HSE06 gives Si on In's site next to a vacancy of P in zinc-blende InP (F-43m) (charge +1, spin 1/2, about Cs symmetry, nucleus: In with 4 P at 2.54 to 2.61 Å, 4.03 Å from the atom with the most spin, mean of 2 alike) (remark: the isotropic part lacks core polarization) an isotropic hyperfine coupling constant a_iso for ¹¹⁵In of 165 MHz and an axial component of the ¹¹⁵In hyperfine tensor, (A∥ − a_iso)/2 of 14.5 MHz. r2SCAN on HSE06 geometries gives the N(O)-Sn(In) associate in bixbyite indium(III) oxide (No. 206) (charge +1, spin 1/2, on the In site with 6 O at a mean 2.18 Å, about C1 symmetry, nucleus: In with 5 O at 2.13 to 2.33 Å and 1 N at 2.22 Å, 2.22 Å from the atom with the most spin) (remark: the isotropic part lacks core polarization) an isotropic hyperfine coupling constant a_iso for ¹¹⁵In of -141 MHz and an axial component of the ¹¹⁵In hyperfine tensor, (A∥ − a_iso)/2 of -3.61 MHz. PBEsol on HSE06 geometries predicts that a Re(Ga) center in monoclinic IGZO (InGaZnO4) (No. 10) (Ga and Zn ordered in rows, charge +1, spin 3/2, about C1 symmetry, nucleus: In with 6 O at 2.14 to 2.24 Å, 3.64 Å from the atom with the most spin) (remark: the isotropic part lacks core polarization) has an isotropic hyperfine coupling constant a_iso for ¹¹⁵In of 53.5 MHz and an axial component of the ¹¹⁵In hyperfine tensor, (A∥ − a_iso)/2 of 1.70 MHz.